First-principles data

HSE06 run on double perovskite CeIrO6Sr2, neutral Ce vacancy (V_{Ce}), 40 atoms/cell (remark: doubtful: differences from other cells or methods may come from unequal k-meshes, smearings or other settings) finished: highest spin magnetic moment among all atomic sites = 0.864 Bohr magnetons
LDA run on Cs2CaMnF6 [Fm-3m] finished: highest spin magnetic moment among all atomic sites = 4.862 Bohr magnetons
r²SCAN run on Na3Ce2C4O12F [P63/mmc] finished: highest spin magnetic moment among all atomic sites = 0.973 Bohr magnetons
EV93 run on MnSn4Te5 [I4] (remark: not the ground state) finished: highest spin magnetic moment among all atomic sites = 4.295 Bohr magnetons
r²SCAN+rVV10 run on Ca3CoO6Rh [R-3c] finished: highest spin magnetic moment among all atomic sites = 2.863 Bohr magnetons [experiment: ordered moment 3.7 μB (for Co, along c, ordered trigonal prismatic Co site, neutron diffraction)]
HISS run on Cu2MgO4 [Imma] finished: highest spin magnetic moment among all atomic sites = 0.811 Bohr magnetons
HSE06 run on K2VBr6 [C2/m], (001) surface, 11.8 Å film finished: highest spin magnetic moment among all atomic sites = 1.062 Bohr magnetons
HSE03 run on CoPt2O6, (10-10) film, about 13 Å thick (on the ordered crystal's own axes) finished: highest spin magnetic moment among all atomic sites = 3.090 Bohr magnetons
SCAN+rVV10 run on Cd4FeOSe2Te2 [C2] finished: highest spin magnetic moment among all atomic sites = 3.387 Bohr magnetons
PBEsol+SOC run on F6KU [R-3], (11-20) surface plane, t_film = 11.5 Å finished: highest spin magnetic moment among all atomic sites = 0.830 Bohr magnetons, largest orbital moment magnitude on any atom = 0.899 Bohr magnetons
HSE03 run on HfZr2CrN4 [I-4m2], neutral Hf vacancy, 32-atom cell finished: highest spin magnetic moment among all atomic sites = 3.076 Bohr magnetons
r²SCAN run on FePt3Ga [C2/c], (010) surface, 7.2 Å film finished: highest spin magnetic moment among all atomic sites = 3.448 Bohr magnetons